Simulation summary

| formula | space group | system | method | remark | result |
|---|---|---|---|---|---|
| S3Sc2 | Fddd, No. 70 | negative charge carriers (e⁻) | r2SCAN + spin-orbit coupling | - | 900 K Seebeck coefficient when doped to 1e+18 carriers per cubic centimeter -667 μV/K; 900 K Seebeck coefficient when doped to 1e+19 carriers per cubic centimeter -471 μV/K; 900 K Seebeck coefficient when doped to 1e+20 carriers per cubic centimeter -275 μV/K; 900 K Seebeck coefficient when doped to 1e+21 carriers per cubic centimeter -102 μV/K |
| AlO4P | I-4, No. 82 | free holes | r2SCAN + spin-orbit coupling | The holes are so heavy that they may hop rather than move in bands, which the calculation assumes | 900 K Seebeck coefficient when doped to 1e+18 carriers per cubic centimeter 904 μV/K; 900 K Seebeck coefficient when doped to 1e+19 carriers per cubic centimeter 706 μV/K; 900 K Seebeck coefficient when doped to 1e+20 carriers per cubic centimeter 507 μV/K; 900 K Seebeck coefficient when doped to 1e+21 carriers per cubic centimeter 310 μV/K |
| Li4N6Si2Sr3 | C2/m, No. 12 | free holes | r2SCAN + spin-orbit coupling | - | 900 K Seebeck coefficient when doped to 1e+18 carriers per cubic centimeter 708 μV/K; 900 K Seebeck coefficient when doped to 1e+19 carriers per cubic centimeter 510 μV/K; 900 K Seebeck coefficient when doped to 1e+20 carriers per cubic centimeter 313 μV/K; 900 K Seebeck coefficient when doped to 1e+21 carriers per cubic centimeter 131 μV/K |
| half-Heusler HfIrSb | F-43m, No. 216 | negative charge carriers (e⁻) | r2SCAN + spin-orbit coupling | - | 900 K Seebeck coefficient when doped to 1e+18 carriers per cubic centimeter -513 μV/K; 900 K Seebeck coefficient when doped to 1e+19 carriers per cubic centimeter -324 μV/K; 900 K Seebeck coefficient when doped to 1e+20 carriers per cubic centimeter -188 μV/K; 900 K Seebeck coefficient when doped to 1e+21 carriers per cubic centimeter -168 μV/K |
| F13Sb4Tl | I-4, No. 82 | negative charge carriers (e⁻) | HSE06 + spin-orbit coupling | - | 900 K Seebeck coefficient when doped to 1e+18 carriers per cubic centimeter -729 μV/K; 900 K Seebeck coefficient when doped to 1e+19 carriers per cubic centimeter -530 μV/K; 900 K Seebeck coefficient when doped to 1e+20 carriers per cubic centimeter -335 μV/K; 900 K Seebeck coefficient when doped to 1e+21 carriers per cubic centimeter -155 μV/K |
| Ag2HfO6Te | R3, No. 146 | negative charge carriers (e⁻) | HSE06 + spin-orbit coupling | - | 900 K Seebeck coefficient when doped to 1e+18 carriers per cubic centimeter -514 μV/K; 900 K Seebeck coefficient when doped to 1e+19 carriers per cubic centimeter -318 μV/K; 900 K Seebeck coefficient when doped to 1e+20 carriers per cubic centimeter -141 μV/K |
| AgCuO4Y2 | P-6m2, No. 187 | free holes | HSE06 + spin-orbit coupling | - | 900 K Seebeck coefficient when doped to 1e+18 carriers per cubic centimeter 801 μV/K; 900 K Seebeck coefficient when doped to 1e+19 carriers per cubic centimeter 603 μV/K; 900 K Seebeck coefficient when doped to 1e+20 carriers per cubic centimeter 404 μV/K; 900 K Seebeck coefficient when doped to 1e+21 carriers per cubic centimeter 207 μV/K |
| Bi3LaS6 | P2_1/m, No. 11 | negative charge carriers (e⁻) | HSE06 + spin-orbit coupling | - | 900 K Seebeck coefficient when doped to 1e+18 carriers per cubic centimeter -620 μV/K; 900 K Seebeck coefficient when doped to 1e+19 carriers per cubic centimeter -427 μV/K; 900 K Seebeck coefficient when doped to 1e+20 carriers per cubic centimeter -231 μV/K; 900 K Seebeck coefficient when doped to 1e+21 carriers per cubic centimeter -52 μV/K |
| AlNOZn | Pca2_1, No. 29 | free holes | HSE06 + spin-orbit coupling | - | 900 K Seebeck coefficient when doped to 1e+18 carriers per cubic centimeter 788 μV/K; 900 K Seebeck coefficient when doped to 1e+19 carriers per cubic centimeter 590 μV/K; 900 K Seebeck coefficient when doped to 1e+20 carriers per cubic centimeter 391 μV/K; 900 K Seebeck coefficient when doped to 1e+21 carriers per cubic centimeter 193 μV/K |
| AsSeS | C2/m | electrons | r2SCAN + spin-orbit coupling | The undoped crystal's own electrons and holes change the coefficient by 10 μV/K or more up to 10¹⁹ per cm³ at 600 K and up to 10²⁰ at 900 K, and the second set's often at heavier doping and lower temperature too. Those values hang on the gap, and on giving electrons and holes the same relaxation time. r2SCAN usually makes a gap too narrow. HSE06 gives these bands a gap of 0.69 eV | 900 K Seebeck coefficient when doped to 1e+18 carriers per cubic centimeter -34 μV/K; 900 K Seebeck coefficient when doped to 1e+19 carriers per cubic centimeter -91 μV/K; 900 K Seebeck coefficient when doped to 1e+20 carriers per cubic centimeter -185 μV/K; 900 K Seebeck coefficient when doped to 1e+21 carriers per cubic centimeter -73 μV/K |
| ilmenite-type CuO3V | R-3, No. 148 | free holes | HSE06 + spin-orbit coupling | - | 900 K Seebeck coefficient when doped to 1e+18 carriers per cubic centimeter 479 μV/K; 900 K Seebeck coefficient when doped to 1e+19 carriers per cubic centimeter 693 μV/K; 900 K Seebeck coefficient when doped to 1e+20 carriers per cubic centimeter 502 μV/K; 900 K Seebeck coefficient when doped to 1e+21 carriers per cubic centimeter 303 μV/K |
| C2H8NNaO6P2 | P-1, No. 2 | free holes | r2SCAN + spin-orbit coupling | - | 900 K Seebeck coefficient when doped to 1e+18 carriers per cubic centimeter 759 μV/K; 900 K Seebeck coefficient when doped to 1e+19 carriers per cubic centimeter 560 μV/K; 900 K Seebeck coefficient when doped to 1e+20 carriers per cubic centimeter 362 μV/K; 900 K Seebeck coefficient when doped to 1e+21 carriers per cubic centimeter 165 μV/K |
| YAuO3 | Pbcm | holes | r2SCAN + spin-orbit coupling | - | 900 K Seebeck coefficient when doped to 1e+18 carriers per cubic centimeter 814 μV/K; 900 K Seebeck coefficient when doped to 1e+19 carriers per cubic centimeter 615 μV/K; 900 K Seebeck coefficient when doped to 1e+20 carriers per cubic centimeter 417 μV/K; 900 K Seebeck coefficient when doped to 1e+21 carriers per cubic centimeter 218 μV/K |
| Sb2Te3 | P-3m1, No. 164 | free holes | HSE06 + spin-orbit coupling | - | 900 K Seebeck coefficient when doped to 1e+18 carriers per cubic centimeter 9 μV/K; 900 K Seebeck coefficient when doped to 1e+19 carriers per cubic centimeter 154 μV/K; 900 K Seebeck coefficient when doped to 1e+20 carriers per cubic centimeter 229 μV/K; 900 K Seebeck coefficient when doped to 1e+21 carriers per cubic centimeter 112 μV/K |
| BaSr2Hf2O7 | I4/mmm | electrons | HSE06 + spin-orbit coupling | - | 900 K Seebeck coefficient when doped to 1e+18 carriers per cubic centimeter -591 μV/K; 900 K Seebeck coefficient when doped to 1e+19 carriers per cubic centimeter -393 μV/K; 900 K Seebeck coefficient when doped to 1e+20 carriers per cubic centimeter -202 μV/K; 900 K Seebeck coefficient when doped to 1e+21 carriers per cubic centimeter -71 μV/K |
| SrLaCuTe2S | Cmcm | electrons | HSE06 + spin-orbit coupling | - | 900 K Seebeck coefficient when doped to 1e+18 carriers per cubic centimeter -547 μV/K; 900 K Seebeck coefficient when doped to 1e+19 carriers per cubic centimeter -356 μV/K; 900 K Seebeck coefficient when doped to 1e+20 carriers per cubic centimeter -172 μV/K |
| CuS2SrTeY | Cmcm, No. 63 | negative charge carriers (e⁻) | HSE06 + spin-orbit coupling | - | 900 K Seebeck coefficient when doped to 1e+18 carriers per cubic centimeter -605 μV/K; 900 K Seebeck coefficient when doped to 1e+19 carriers per cubic centimeter -408 μV/K; 900 K Seebeck coefficient when doped to 1e+20 carriers per cubic centimeter -217 μV/K; 900 K Seebeck coefficient when doped to 1e+21 carriers per cubic centimeter -70 μV/K |
| AsCuIn2Te2 | I-4m2, No. 119 | free holes | HSE06 + spin-orbit coupling | - | 900 K Seebeck coefficient when doped to 1e+18 carriers per cubic centimeter -11 μV/K; 900 K Seebeck coefficient when doped to 1e+19 carriers per cubic centimeter 370 μV/K; 900 K Seebeck coefficient when doped to 1e+20 carriers per cubic centimeter 214 μV/K; 900 K Seebeck coefficient when doped to 1e+21 carriers per cubic centimeter 85 μV/K |
| Ga2Se2Te | I4_1md, No. 109 | free holes | r2SCAN + spin-orbit coupling | - | 900 K Seebeck coefficient when doped to 1e+18 carriers per cubic centimeter 678 μV/K; 900 K Seebeck coefficient when doped to 1e+19 carriers per cubic centimeter 480 μV/K; 900 K Seebeck coefficient when doped to 1e+20 carriers per cubic centimeter 292 μV/K; 900 K Seebeck coefficient when doped to 1e+21 carriers per cubic centimeter 140 μV/K |
| H4Rb2Zn | Pnma, No. 62 | negative charge carriers (e⁻) | HSE06 + spin-orbit coupling | - | 900 K Seebeck coefficient when doped to 1e+18 carriers per cubic centimeter -702 μV/K; 900 K Seebeck coefficient when doped to 1e+19 carriers per cubic centimeter -504 μV/K; 900 K Seebeck coefficient when doped to 1e+20 carriers per cubic centimeter -307 μV/K; 900 K Seebeck coefficient when doped to 1e+21 carriers per cubic centimeter -120 μV/K |
| perovskite H3KMg | - | free holes | r2SCAN + spin-orbit coupling | - | 900 K Seebeck coefficient when doped to 1e+18 carriers per cubic centimeter 719 μV/K; 900 K Seebeck coefficient when doped to 1e+19 carriers per cubic centimeter 521 μV/K; 900 K Seebeck coefficient when doped to 1e+20 carriers per cubic centimeter 326 μV/K; 900 K Seebeck coefficient when doped to 1e+21 carriers per cubic centimeter 149 μV/K |
| Nb3O6Zr | R-3, No. 148 | negative charge carriers (e⁻) | HSE06 + spin-orbit coupling | - | 900 K Seebeck coefficient when doped to 1e+18 carriers per cubic centimeter -760 μV/K; 900 K Seebeck coefficient when doped to 1e+19 carriers per cubic centimeter -562 μV/K; 900 K Seebeck coefficient when doped to 1e+20 carriers per cubic centimeter -363 μV/K; 900 K Seebeck coefficient when doped to 1e+21 carriers per cubic centimeter -155 μV/K |
| BaV2O6 | C222 | holes | HSE06 + spin-orbit coupling | - | 900 K Seebeck coefficient when doped to 1e+18 carriers per cubic centimeter 777 μV/K; 900 K Seebeck coefficient when doped to 1e+19 carriers per cubic centimeter 578 μV/K; 900 K Seebeck coefficient when doped to 1e+20 carriers per cubic centimeter 380 μV/K; 900 K Seebeck coefficient when doped to 1e+21 carriers per cubic centimeter 185 μV/K |
| O6P2Pt | Pmna, No. 53 | free holes | r2SCAN + spin-orbit coupling | The holes are so heavy that they may hop rather than move in bands, which the calculation assumes | 900 K Seebeck coefficient when doped to 1e+18 carriers per cubic centimeter 834 μV/K; 900 K Seebeck coefficient when doped to 1e+19 carriers per cubic centimeter 635 μV/K; 900 K Seebeck coefficient when doped to 1e+20 carriers per cubic centimeter 437 μV/K; 900 K Seebeck coefficient when doped to 1e+21 carriers per cubic centimeter 237 μV/K |